Computed values

Crystal; Symmetry; Case; Functional; Remark; Result
hafnium zirconate; #4; Re dopant on a Hf site, alloy with an ordered atomic arrangement; r2SCAN; -; "shortest Re–O bond length, q = 0 2.01 Å; displacement of Re from the lattice site in charge state 0 0.27 Å; shortest Re–O bond length, q = -1 2.03 Å; displacement of Re from the lattice site in charge state -1 0.44 Å; shortest Re–O bond length, q = -3 2.06 Å; displacement of Re from the lattice site in charge state -3 0.72 Å"
LiNbO3-type lithium metatantalate; -; Re dopant on a Li site; HSE06; this charge state isn't settled; "shortest Re–O bond length, q = +6 1.78 Å; displacement of Re from the lattice site in charge state +6 0.21 Å; shortest Re–O bond length, q = +5 1.78 Å; displacement of Re from the lattice site in charge state +5 0.21 Å; shortest Re–O bond length, q = +4 1.87 Å; displacement of Re from the lattice site in charge state +4 0.22 Å"